First-principles data

Calculations on Fe5Sn [Cmmm] with GGA-PBEsol yield a density of electronic states g(E) within roughly 0.2 eV on either side of the Fermi level of 0.989 states/eV per atom, a spin polarization ratio near the Fermi energy of -34.25 % and a largest atomic spin magnetic moment of 2.452 Bohr magnetons.

Calculations on B1 InSe (at 1.5 GPa) with HSE yield a density of electronic states g(E) within roughly 0.2 eV on either side of the Fermi level of 0.427 states/eV per atom and an average Fermi velocity of 9.613 10⁵ m/s.

Calculations on Sr2Pt4AgAs3 [P-4m2] with PET-MAD-S 1.6 (machine-learned potential) yield a min. optical phonon freq. at Γ (imag. as negative) of -31.51 1/cm.

With HSE06+BSE, we obtain for tetragonal BaAgPO4 [#112] a ground-state direct-exciton binding energy of 1.367 eV, an energy of the first bright exciton of 2.793 eV, an optical reflectance for 589 nm light of 6.685 % and a n(589 nm) of 1.697.

With HSE06+D3(BJ), we obtain for 1T-PtSe2 [#164] (+2.25% shear strain between [1-100] and [11-20]) a calculated energy band gap of 0.00 eV. Experiment gives PtSe2 (1T, P-3m1) a band gap of 0.62 eV (film, bilayer, scanning tunneling spectroscopy).

Calculations on rhombohedral MgLa2SiSe6 [#148] with SevenNet-0 (machine-learned potential) yield a min. optical phonon freq. at Γ (imag. as negative) of 60.00 1/cm.

Calculations on HfTiMoS6 [R3] with DFT-LDA (remark: doubtful) yield an E_form of -1.27 eV/atom.

With vdW-DF-cx, we obtain for hexagonal Sc3CoCd [#194] a density of electronic states g(E) within roughly 0.2 eV on either side of the Fermi level of 1.237 states/eV per atom.